First-principles data

orthorhombic Ba2RhSb (space group Amm2) by r²SCAN+rVV10 -> Vzz at the Rh nucleus -14.3 ×10²¹ V/m², quadrupole asymmetry parameter for rhodium 0.02, Vzz at the Sb nucleus -6.24 ×10²¹ V/m², quadrupole asymmetry parameter for antimony 0.28, Sb quadrupolar coupling magnitude 82.0 MHz, Sb NQR frequency ν_NQR (highest line) 24.2 MHz
monoclinic MnF3·3H2O (space group P2_1/c) by r²SCAN+U+rVV10 -> electron DOS mass mde 22 m_e, Nc at room temperature 2.6e+21 cm^-3, spacing of the two lowest conduction bands in the spin channel of the CBM 0.00 eV, spin splitting between the conduction band edges 1.90 eV, hole eff. mass 37 m_e, mh* (DOS) 12 m_e
monoclinic V3(PO4)4 (space group P2_1/c) by HSE06 -> calculated Eg^dir 2.69 eV
monoclinic Ag2IrF7 (space group C2/c) by r²SCAN shifted to the HSE06 gap -> RI (long-wavelength limit) 1.95, high-frequency relative permittivity 3.79, n at 589 nm 2.10, zero-frequency electronic birefringence Δn(0) 0.245, birefringence at a wavelength of 589 nm 0.388, energy at which direct absorption first reaches 1 per micrometre 2.57 eV
Ta2PtSe6 (space group C2/m) by r²SCAN+rVV10 -> Vzz at the Ta nucleus 10.3 ×10²¹ V/m², quadrupole asymmetry parameter for tantalum 0.90, Ta quadrupolar coupling magnitude 789 MHz, Ta NQR frequency ν_NQR (highest line) 154 MHz
orthorhombic CaIrGaAl (space group Cmc2_1) by r2SCAN -> perceptual lightness L* 78, a* (CIELAB colour) 5, b* (CIELAB color) 10, colour coordinate C* (CIELAB) 11
monoclinic Y2AgP2O (space group C2/m) by r2SCAN -> n(Y 4d) per atom summed over filled states 1.7, normalized first moment of the occupied Y 4d projected density of states about the VBM -3.95 eV, n(Ag 4d) per atom summed over filled states 9.7, normalized first moment of the occupied Ag 4d projected density of states about the VBM -5.40 eV, n(P 3p) per atom summed over filled states 3.9, normalized first moment of the occupied P 3p projected density of states about the VBM -3.21 eV
rhombohedral CaY3Ir8 (space group R3m) by r2SCAN -> reflectivity (450 nm) 67 %, reflectivity (550 nm) 69 %, reflectivity (633 nm) 70 %, reflectivity (650 nm) 71 %
TaPtS5 (space group Cmcm) by r²SCAN+rVV10 -> n(Pt 5d) per atom summed over filled states 8.2, band center ε_5d − EF of occupied Pt states -3.94 eV, n(Ta 5d) per atom summed over filled states 3.6, n(S 3p) per atom summed over filled states 4.4, band center ε_3p − EF of occupied S states -3.11 eV
triclinic RaS2O7 (space group P-1) by r2SCAN -> mean Ra Bader volume 28.5 Å³, mean S Bader volume 3.8 Å³, mean O Bader volume 16.9 Å³
Ruddlesden–Popper NaNdTiO4 (space group P4/nmm) by r2SCAN -> CBM effective mass 0.92 m_e
cubic Au7Al (space group Fm-3m) by r2SCAN (remark: metallic, and in good metals electrons carry most of the heat) -> bulk-to-shear modulus ratio 7.53, longitudinal wave velocity 3.26 km s⁻¹, S-wave velocity VS 1.09 km s⁻¹, mean acoustic wave velocity 1.24 km s⁻¹, characteristic Debye temperature Θ 143 K, minimum lattice thermal conductivity 0.45 W/m·K
rhombohedral SrMgPdZn (space group R3m) by r2SCAN -> Mg quadrupolar coupling magnitude 13.4 MHz, Mg NQR frequency ν_NQR (highest line) 4.01 MHz, Vzz at the Pd nucleus 6.38 ×10²¹ V/m², quadrupole asymmetry parameter for palladium 0.00, Pd quadrupolar coupling magnitude 102 MHz, Pd NQR frequency ν_NQR (highest line) 30.5 MHz
rhombohedral K3NpPu3S8 (space group R-3m) by r²SCAN+rVV10 -> formation enthalpy -1.95 eV atom⁻¹
orthorhombic Rb3TaS4 (space group Pnma) by r²SCAN+SOC -> spin splitting of the valence band 0.00 meV, VB spin-splitting coefficient α 0.00 eV Å, SOC-induced conduction-band spin splitting 0.00 meV, linear spin-splitting coefficient of the conduction band 0.00 eV Å
Ag5Au4Zn2 (space group P2/m) by r2SCAN -> minimum Au–Zn interatomic distance 2.62 Å, minimum Ag–Zn interatomic distance 2.76 Å, minimum Ag–Au interatomic distance 2.82 Å